Calculated properties

compound	case	functional	remark	result
Pca2_1 HfO<sub>2</sub> (001) slab in vacuum (2 cation layers)	polar along c, 2 O removed from each face per 26 Å² cell and 2 F added per O removed, polarity labels refer to the as-cut slab	PBEsol on r2SCAN+rVV10 geometries	not checked against measurements	energy of the uncleaved crystal above the bulk monoclinic phase (space group P21/c) 60.0 meV per cation
gas-phase reaction Ta(iBu)F4 → TaHF4 + Me2C=CH2	-	transition-state theory on r2SCAN-D4//PBE0-D3(BJ)	not checked against measurements; the saddle lies below the separated products	log10 of the high-pressure-limit rate constant in s⁻¹ at 200 °C 0.1; log10 of the high-pressure-limit rate constant in s⁻¹ at 300 °C 2.3; log10 of the high-pressure-limit rate constant in s⁻¹ at 400 °C 3.8
amorphous InGaZnO4 of low density (4.75 g/cm³)	Ga atom (neighbours O at 1.82, 1.83 and 1.88 Å; nearest metal In at 3.12 Å; 1.8 Å from the defect) with the most spin in its sphere at an O vacancy holding one H (charge 0; as H on metal; the missing O was bonded to 2 In and 1 Ga; nearest metals Ga at 1.8 Å, In at 2.2 Å, In at 2.4 Å, Ga at 3.3 Å and Zn at 3.3 Å)	HSE06 on r2SCAN geometries	a learned potential made the glass; it may ionize in a larger cell; this form is never the stable one in HSE06	l = 0 component of the spin population in the atom's PAW augmentation sphere 0.116 electrons; p-projected spin density integrated over the atomic PAW sphere 0.083 electrons; d component of the site-projected spin magnetisation (PAW sphere) 0.007 electrons
amorphous Ga-Zn oxide (Ga:Zn = 2:1)	O atom (bonded to 2 Ga and 1 Zn; 3.58 Å from the defect) at interstitial H (charge -1; as a hydroxyl; nearest metals Ga at 2.4 Å, Zn at 2.4 Å, Ga at 2.7 Å, Ga at 2.9 Å and Ga at 2.9 Å)	DFT (r2SCAN)	such values missed their lab check; a learned potential made the glass; metals trap two of the electrons, and in HSE06 such forms are almost never as stable as charge +1; includes a lasting rearrangement of the glass; the sign means little, as η is near 1	¹⁷O quadrupolar coupling constant C_Q -5.58 MHz; EFG asymmetry parameter η 0.92